Simulation summary

* ZnOsMnMo (F-43m): rVV10 magnetic moment per atom 0.21 μ_B/atom
* Ga3MoZr4 (I4/mcm), P = 4 GPa: r2SCAN+SOC density of electronic states g(E) within roughly 0.4 eV on either side of the Fermi level 0.845 states/eV per atom
* InPt2Y2 (P4/mbm): PBEsol+D3(BJ)+SOC (remark: doubtful) density of electronic states g(E) within roughly 0.2 eV on either side of the Fermi level 0.557 states/eV per atom
* Ru4CoAl5 (P4/mmm): MACE-MPA-0 (machine-learned potential) lowest zone-center optical phonon frequency (negative if imaginary) 78.52 cm-1